crystal & symmetry & case & functional & remark & result & measured \\
\hline
rock-salt ZrN & Fm$\bar{3}$m & (100) face & PBEsol & - & surface energy γ 1.63 J m⁻² & - \\
monoclinic Mg$_2$Sn$_2$As$_3$P & C2 & Li$_\text{i}$ & r2SCAN+rVV10 & may include the filling of a band & binding energy E$_b$ of one inserted Li atom -0.01 eV; voltage on addition of one Li atom -0.01 V & - \\
rhombohedral ZrS$_2$ & R$\bar{3}$m & - & HSE06 & - & computed direct band gap 2.39 eV; computed band gap including spin-orbit coupling 1.74 eV & ZrS2 (P-3m1): band gap = 1.82 eV \\
Aurivillius-phase SrBi$_2$Nb$_2$O$_9$ & Cmc2$_1$ & (110) face, alternate slab termination & r²SCAN & - & surface energy γ 0.96 J m⁻² & - \\